Simulation summary

Task: estimate the DFT-r2SCAN result for the O-decorated Σ5 (310)[001] symmetric tilt grain boundary in bcc W (1.26 solute atoms per nm²) (remark: this method missed its lab check).
Answer: most negative segregation energy among the sites, from the most stable site in bulk W (negative = attractive) -2.74 eV